| Formula | Theory | Energy relative to the initial configuration [eV] |
|---|---|---|
| Si: silicon with 2 B added and 3 Si removed, in charge state −1, structure 96c0c8 | PBEsol | -0.07 |